GeZrO$_{3}$ (Amm2), in the GeSnO$_{3}$ lattice by PBEsol → computed smallest direct gap 2.866 eV
CsCl-type CoFe by LDA → elastic Debye temperature 507.4 K